First-principles data

underdense amorphous InGaZnO4 of density 4.75 g/cm³, H atom (neighbours Ga at 1.59 Å (which has 3 O), Zn at 2.02 Å (4 O); nearest O at 2.46 and 2.69 Å) at an O vacancy holding one H (charge 0; as H on metal; the missing O was bonded to 2 In, 1 Ga and 1 Zn; nearest metals Zn at 2.0 Å, Ga at 2.2 Å, In at 2.6 Å, In at 2.9 Å and Ga at 3.2 Å) by DFT (r2SCAN) (remark: a learned potential made the glass; this form is never the stable one in HSE06) => s-projected atomic spin population (PAW sphere) 0.003 electrons